DFT results

dielectric-dependent range-separated hybrid r2SCAN predicts that Cr_Mo+V_Te defect complex in free-standing 2H-MoTe2 single layer (remark: such values missed their lab check) has an E(+1/0) - E_VBM of 0.49 eV, an E_CBM - E(+1/0) of 1.42 eV, a position of the +1/0 defect transition level relative to E_vac of -4.91 eV, an E(0/-1) - E_VBM of 1.06 eV, an E_CBM - E(0/-1) of 0.84 eV and a position of the 0/-1 defect transition level relative to E_vac of -4.34 eV.